Computed values

Q: What does SCAN give for Al2PSb (space group P-4m2) (at 2 GPa)?
A: The electron band mass is 0.26 m0.